DFT results

ωB97M-V//ωB97X-D3(BJ) run on gas-phase dissociation InMe3(SMe2)⁻ (in loosely held pieces) → InMe2(SMe2) + CH3⁻ (remark: not checked against measurements; the ion is at best metastable; a dipole-bound anion wouldn't show in this basis) finished: dissociation energy at 0 K = 2.70 eV
ωB97M-V//ωB97X-D3(BJ) run on MgCl(NCO)⁺ → Cl⁺ + Mg(NCO) in the gas phase (remark: not checked against measurements) finished: dissociation energy at 0 K = 7.29 eV
ωB97M-V//ωB97X-D3(BJ) run on gas-phase dissociation In(OMe)⁻ → In + OCH3⁻ (remark: not checked against measurements; more diffuse functions might bind the anion more) finished: dissociation energy at 0 K = 2.00 eV
ωB97M-V//ωB97X-D3(BJ) run on gas-phase dissociation Si(OH)(OtBu)⁺ → Si(OtBu)⁺ + OH (remark: not checked against measurements) finished: dissociation energy at 0 K = 2.59 eV
ωB97M-V//ωB97X-D3(BJ) run on gas-phase dissociation ZrMeCl2⁺ → ZrCl2⁺ + CH3 (remark: not checked against measurements) finished: dissociation energy at 0 K = 3.06 eV
ωB97M-V//ωB97X-D3(BJ) run on bond scission of BN⁺ in vacuum leading to separated N⁺ and B, parent molecule: boron mononitride (remark: not checked against measurements) finished: dissociation energy at 0 K = 7.97 eV
ωB97M-V//ωB97X-D3(BJ) run on formation of the FeCl⁻ product ion from gas-phase FeCl(CO)⁻ by CO loss (remark: not checked against measurements; spin-contaminated) finished: dissociation energy at 0 K = 1.21 eV
ωB97M-V//ωB97X-D3(BJ) run on gas-phase dissociation Mo(O)MeCl⁺ → Mo(O)Me⁺ + Cl (remark: not checked against measurements) finished: dissociation energy at 0 K = 3.71 eV